Crystal, Space group, Case, Functional, Remark, Result
Rh7Ni5, Pmm2, -, r²SCAN, doubtful: it includes the strain energy of another functional's geometry, ΔE_f 0.0 eV/atom
cesium barium lead telluride Cs₂BaPb₂Te₄, C2/m, -, LDA, doubtful, hole eff. mass (directional harmonic avg.) 0.895 m0
Sc2CrAuC, Cmmm, spins 120° spiral, PBEsol, -, density of states within about 0.4 eV of the Fermi energy 0.717 states/eV per atom; maximum atom-resolved spin moment 1.231 μB
calcium niobium titanium oxide Ca₃Nb₂TiO₉, P3̄m1, -, HSE06, -, density of states within about 0.4 eV of the Fermi energy 0.184 states/eV per atom